Formula; Space group; System; Method; Remark; Result
Hf2HF; P-4m2; at 6 GPa; DFT (PBEsol); -; "DOS near EF (about ±0.2 eV) 0.476 states/eV per atom; average electron speed at the Fermi level 3.574 10⁵ m/s"
W3MoS7Te; -; sheet, +1.2% biaxial strain in its plane; revTPSS; -; directional harmonic mean hole mass ⟨1/mh*⟩⁻¹ 2.059 m₀
Cs₂LiGaH₄F₂; C2/m, #12; uniaxial [001] strain of +1%; DFT (PBEsol); without LO-TO splitting; highest-frequency Γ mode without LO–TO splitting 1488 cm^-1
Zr-Ti-Hg compound Zr₃Ti₃Hg₂; R32, #155; -1% (101̄0) biaxial strain; DFT-LDA; -; average volume per atom 18.3 Å^3/atom
Al₇InN₄P₄; Cm, #8; +3% (010) biaxial strain; DFT (PBE); -; average volume per atom 16.3 Å^3/atom
Na4Mn4PAs3; Pmm2; no spin; optB88-vdW; doubtful: it includes the strain energy of another functional's geometry; ΔE vs. FM start 183.5 meV per Mn atom
CsRb₃Co₂O₅ (cesium rubidium cobalt oxide); C2/c, #15; -; PBE+U; -; maximum atom-resolved spin moment 2.880 μ_B
NbW2Mo2; Cm; +2.4% biaxial strain in the (001) plane; r2SCAN meta-GGA; -; "a 13.44 Å; b lattice parameter 4.616 Å; lattice constant c 2.704 Å; mass per unit volume 13.05 g/cc; nearest-neighbor distance averaged over all atoms 2.704 Å; shortest center-to-vertex distance in the Nb coordination polyhedron 2.704 Å"